First-principles data

DFT (r2SCAN) predicts that a neutral Mo antisite on the Ta site (Mo_Ta) in MoNb₂TaW₄ [Pmmm, orthorhombic] (32-site supercell, all Δμ = 0 relative to the elemental phases) has an E_form of -0.05 eV. DFT (LDA) gives a neutral O interstitial in TaPO5 [P4/nmm] (28-atom cell, from the pure elements) (remark: doubtful: it includes the strain energy of another functional's geometry) an E_form of 1.18 eV. WC predicts that a neutral Ag vacancy (site 4 of 6) in Ag15In4Sb [P4/mmm] (40-atom cell, from the pure elements) (remark: doubtful: it includes the strain energy of another functional's geometry) has an E_form of 1.00 eV. hybrid DFT (HSE06) predicts that a neutral Rh monovacancy (V_Rh) (site 3 of 3) in PdRh₄Sb₃Sr₂ [P4̄m2, tetragonal] (30-site supercell, all Δμ = 0 relative to the elemental phases) (remark: doubtful: it includes the strain energy of another functional's geometry) has an E_form of -0.04 eV. SevenNet-l3i5 (machine-learned potential) predicts that a neutral interstitial Cu atom (Cuᵢ) in F₆GaRu [R3̄, rhombohedral] (32-site supercell, all Δμ = 0 relative to the elemental phases) has an E_form of 1.57 eV. DFT (LDA) gives a neutral Sb antisite on the Ga site (Sb_Ga) (site 2 of 6) in As₄Ga₆InSb₃ [P1, triclinic] (28-site supercell, all Δμ = 0 relative to the elemental phases) (remark: doubtful: it includes the strain energy of another functional's geometry) an E_form of 1.76 eV. hybrid DFT (HSE06) gives a neutral Sc antisite on the Ga site (Sc_Ga) in Ga₃Sb₃Sc₁₀ [P6̄2m, hexagonal] (32-site supercell, all Δμ = 0 relative to the elemental phases) (remark: doubtful: it includes the strain energy of another functional's geometry) an E_form of 3.03 eV. rVV10 gives a neutral Se antisite on the S site (Se_S) (next to 1 Hf and 2 Pt) in HfPt₃S₂Se₆ [Cm, monoclinic] (24-site supercell, all Δμ = 0 relative to the elemental phases) (remark: doubtful: it relaxed to a cell whose proportions differ from the given one's by over 8%) an E_form of 0.35 eV. DFT-PBEsol predicts that a neutral Sn monovacancy (V_Sn) in Ni₂SnY₅ [Fmmm, orthorhombic] (32-site supercell, all Δμ = 0 relative to the elemental phases) has an E_form of 2.84 eV. DFT (r2SCAN) predicts that a neutral Al monovacancy (V_Al) (6-fold site) in Ag₂Al₇La₂Sr [C2/m, monoclinic] (36-site supercell, all Δμ = 0 relative to the elemental phases) has an E_form of 2.06 eV. DFT-PBEsol gives neutral Mn on the Y site in MnYBaS4 [P21/m, monoclinic] (28-atom supercell, elemental reference states) an E_form of 5.16 eV. SCAN predicts that neutral interstitial Fe (Feᵢ) in ordered LaFeGe₀.₅Si₀.₅ [P4mm, tetragonal] (24-site supercell, all Δμ = 0 relative to the elemental phases) (remark: doubtful: it includes the strain energy of another functional's geometry) has an E_form of 2.12 eV. BEEF-vdW gives a neutral Bi monovacancy (V_Bi) in BiGaHRb [P3m1, trigonal] (36-site supercell, all Δμ = 0 relative to the elemental phases) (remark: doubtful: it includes the strain energy of another functional's geometry) an E_form of 1.76 eV. rev-vdW-DF2 gives a neutral Hf-on-Rh antisite in Hf4RhAu [P4/mmm] (24-atom cell, from the pure elements) (remark: doubtful: it includes the strain energy of another functional's geometry) an E_form of 3.52 eV. DFT-PBEsol predicts that a neutral Sb antisite on the P site (Sb_P) (site 1 of 5) in ordered InP₀.₆₂₅Sb₀.₃₇₅ [Cm, monoclinic] (32-site supercell, all Δμ = 0 relative to the elemental phases) has an E_form of 0.46 eV. MACE-MPA-0 (machine-learned potential) gives a neutral Si vacancy (next to 3 Ru and 6 Zr) in ZrRuSi [Cc] (36-atom cell, from the pure elements) an E_form of 3.34 eV. DFT (r2SCAN) predicts that a neutral K vacancy in RbKCd2As2 [P4mm] (24-atom cell, from the pure elements) has an E_form of 1.75 eV. r2SCAN+rVV10 predicts that a neutral I monovacancy (V_I) in I₆MnSbTl [P312, trigonal] (27-site supercell, all Δμ = 0 relative to the elemental phases) has an E_form of 2.18 eV. BLYP predicts that a neutral Ir-on-Sc antisite in Sc2IrBiO8 [Cmmm] (24-atom cell, from the pure elements) (remark: not the ground state; doubtful: it includes the strain energy of another functional's geometry) has an E_form of 6.79 eV. N12 gives a neutral Nb vacancy (site 2 of 6) in Nb14WPt [Cmmm] (32-atom cell, from the pure elements) (remark: doubtful: it includes the strain energy of another functional's geometry) an E_form of 3.19 eV. r2SCAN+D3(BJ) gives a neutral Se vacancy (site 4 of 8) in HfTaTi2Se8 [Cm] (36-atom cell, from the pure elements) an E_form of 2.67 eV. r2SCAN+D3(BJ) gives a neutral La monovacancy (V_La) in AlLa₂Si₂ [P4/mbm, tetragonal] (30-site supercell, all Δμ = 0 relative to the elemental phases) (remark: doubtful: it includes the strain energy of another functional's geometry) an E_form of 3.62 eV. DFT-PBEsol predicts that a neutral Ru antisite on the Ga site (Ru_Ga) (11-fold site) in Ga₅RuU [P4/mmm, tetragonal] (28-site supercell, all Δμ = 0 relative to the elemental phases) has an E_form of 1.68 eV. DFT (r2SCAN) gives a neutral Ba vacancy in BaCaZn2Ga2 [P-3m1] (24-atom cell, from the pure elements) an E_form of 2.95 eV.